DFT results

1. γ-TiAl (P4/mmm, No. 123): GGA-PBEsol DOS near EF (about ±0.2 eV) 0.884 states/eV per atom, mean Fermi velocity ⟨vF⟩ 3.751 10⁵ m/s
2. hexagonal ZrReS2Te2 (P-6m2, No. 187): r²SCAN+rVV10 DOS near EF (about ±0.2 eV) 0.907 states/eV per atom
3. tetragonal FeCo7 (P4/mmm, No. 123): GGA-PBE DOS near EF (about ±0.2 eV) 1.068 states/eV per atom, spin polarisation in the vicinity of the Fermi level -69.51 %, max. atomic spin moment ms 2.565 μB
4. cubic perovskite SrCoO3 (Pm-3m, No. 221), (001)-plane biaxial strain: -2.4%, cell clamped out of plane: optB88-vdW DOS near EF (about ±0.2 eV) 0.673 states/eV per atom, spin polarisation in the vicinity of the Fermi level -76.01 %, max. atomic spin moment ms 1.821 μB [measured: unstrained SrCoO3 (cubic perovskite, Pm-3m): ordered moment = 2.1 μB (polycrystal, for Co, electrochemical synthesis)]
5. orthorhombic TaNbRu5Pt (Pmm2, No. 25): AM05 DOS near EF (about ±0.2 eV) 0.909 states/eV per atom
6. HfVSe4 (Cmmm): WC DOS near EF (about ±0.2 eV) 0.651 states/eV per atom, spin polarisation in the vicinity of the Fermi level 81.85 %, max. atomic spin moment ms 1.253 μB
7. tetragonal IrPd2NiGe2 (P-4m2, No. 115): GGA-PBE DOS near EF (about ±0.2 eV) 0.383 states/eV per atom
8. hexagonal CoAg3 (P-6m2, No. 187), -1% equibiaxial strain in (0001): GGA-PBE DOS near EF (about ±0.2 eV) 0.693 states/eV per atom, mean Fermi velocity ⟨vF⟩ 4.655 10⁵ m/s, spin polarisation in the vicinity of the Fermi level -57.40 %, max. atomic spin moment ms 1.828 μB, direction-averaged in-plane stress σip (positive for tension) -2.166 GPa
9. GeSSe, ultrathin sheet: PBEsol+SOC DOS near EF (about ±0.2 eV) 0.155 states/eV per atom
10. ZrNbCN (P4/mmm), +2.4% biaxial strain in the (001) plane: r²SCAN DOS near EF (about ±0.2 eV) 0.357 states/eV per atom, mean Fermi velocity ⟨vF⟩ 8.060 10⁵ m/s
11. orthorhombic Ti2W5 (Fmmm, No. 69), uniaxially strained by +1% along [100]: BLYP DOS near EF (about ±0.2 eV) 0.908 states/eV per atom, energy difference ΔE with respect to the unstrained lattice 1.379 meV per atom, uniaxial stress (tension positive) 2.485 GPa
12. orthorhombic CoNiCu2 (Cmmm, No. 65): GGA-PBE DOS near EF (about ±0.2 eV) 1.237 states/eV per atom, mean Fermi velocity ⟨vF⟩ 2.394 10⁵ m/s, spin polarisation in the vicinity of the Fermi level -68.15 %, max. atomic spin moment ms 1.660 μB, unscreened plasma energy averaged over polarisation directions 5.828 eV, orientationally averaged ρλ figure of merit 6.530 10⁻¹⁶ Ω m²